{"formula": "Li4Be2CO2", "sg": "P-3m1", "xc": "r2SCAN", "formation enthalpy [eV per atom]": -1.30}
{"formula": "Ga5Rh3Ge2", "sg": "I-43m", "xc": "r2SCAN", "formation enthalpy [eV per atom]": -0.46}
{"formula": "HgCa2Br6", "sg": "Pnnm", "xc": "rev-vdW-DF2", "formation enthalpy [eV per atom]": -1.50}
{"formula": "Ir3LiB4", "sg": "P63/m", "xc": "r2SCAN", "formation enthalpy [eV per atom]": -0.30}
{"formula": "IrLaAs", "sg": "I41md", "xc": "r2SCAN", "formation enthalpy [eV per atom]": -1.17}
{"formula": "Yb2EuNa2", "sg": "P-3m1", "xc": "r2SCAN+rVV10", "formation enthalpy [eV per atom]": 0.07}
{"formula": "Ti2Al3KO9", "sg": "P-3", "xc": "r2SCAN", "formation enthalpy [eV per atom]": -3.13}
{"formula": "LuSbO4", "sg": "P2/c", "xc": "r2SCAN", "formation enthalpy [eV per atom]": -2.58}
{"formula": "Pd2LaGe", "sg": "Pnma", "xc": "r2SCAN+rVV10", "formation enthalpy [eV per atom]": -0.92}
{"formula": "ThPt2Ge2", "sg": "I4/mmm", "xc": "r2SCAN+rVV10", "formation enthalpy [eV per atom]": -0.88}
{"formula": "Li3TaO4", "sg": "C2/m", "xc": "r2SCAN+rVV10", "formation enthalpy [eV per atom]": -2.75}
{"formula": "ZnSc2O4", "sg": "Fd-3m", "xc": "r2SCAN", "formation enthalpy [eV per atom]": -3.18}
{"formula": "La2NCl3", "sg": "Ibam", "xc": "r2SCAN", "formation enthalpy [eV per atom]": -2.55}
{"formula": "Mo2SrN3", "sg": "R3m", "xc": "r2SCAN+rVV10", "formation enthalpy [eV per atom]": -0.69}
{"formula": "Al3ScO6", "sg": "R3", "xc": "r2SCAN", "formation enthalpy [eV per atom]": -3.40}
{"formula": "FrSbO3", "sg": "R-3", "xc": "HSE06+D3", "formation enthalpy [eV per atom]": -1.60}
{"formula": "SnNOF5", "sg": "Cc", "xc": "r2SCAN+rVV10", "formation enthalpy [eV per atom]": -1.91}
{"formula": "BaScSn", "sg": "I4/mmm", "xc": "PBE", "formation enthalpy [eV per atom]": -0.57}
{"formula": "Cs2S", "sg": "Pnma", "xc": "r2SCAN+rVV10", "formation enthalpy [eV per atom]": -1.28, "experiment": "formation enthalpy -339 kJ/mol (298 K)"}
{"formula": "Ni7Cd2B7", "sg": "Cmcm", "xc": "r2SCAN", "formation enthalpy [eV per atom]": -0.18}
{"formula": "Mo3Ta5HfLa", "sg": "Cmcm", "xc": "r2SCAN", "formation enthalpy [eV per atom]": -0.08}
{"formula": "TcMg2LiH6", "sg": "R-3", "xc": "r2SCAN", "formation enthalpy [eV per atom]": -0.35}
{"formula": "LaPb2F7", "sg": "I4", "xc": "r2SCAN", "formation enthalpy [eV per atom]": -3.32}
{"formula": "AlGd3N", "sg": "Pm-3m", "xc": "r2SCAN", "formation enthalpy [eV per atom]": -0.95}